Simulation summary

a mean-field microkinetic model on rev-vdW-DF2 (worse than guessing on published processes) gives thermal ALD of TiSi2 on Si-terminated C54-TiSi2(111) from Ti(CH3)Cl3, then SiHCl3, then H2 (doses: 10 Pa for 2 s then 100 Pa for 10 s then 100 Pa for 10 s, with 5 s purges) (remark: this model missed its lab check; the model has no sink for the precursor's carbon, so any that stays limits growth; saturation is unsure, as dense layers rebuild the surface; no growth of TiSi2, with solid TiC favoured; that may be false, as this functional puts deposition too far uphill; the amount may depend on the film's assumed reach) a net Si growth per cycle at 100 °C of 0.00 atoms/nm² and a net Ti growth per cycle at 100 °C of 0.00 atoms/nm².

a mean-field microkinetic model on RPBE//rev-vdW-DF2 (worse than guessing on published processes) predicts that thermal ALD of WSi2 on Si-terminated tetragonal WSi2(112) from W(CO)6, then SiH3N(CH3)2 (doses: 10 Pa for 2 s then 100 Pa for 10 s, with 5 s purges) (remark: this model missed its lab check; growth from the precursor alone may be false; the model has no sink for the precursor's carbon, so any that stays limits growth; saturation is unsure, as dense layers rebuild the surface; no growth of WSi2; that may be false, as this functional puts deposition too far uphill) has a net Si growth per cycle at 100 °C of 0.00 atoms/nm², a net W growth per cycle at 100 °C of 0.00 atoms/nm², a net Si growth per cycle at 200 °C of 0.00 atoms/nm², a net W growth per cycle at 200 °C of 0.00 atoms/nm², a net Si growth per cycle at 300 °C of 0.00 atoms/nm² and a net W growth per cycle at 300 °C of 0.00 atoms/nm².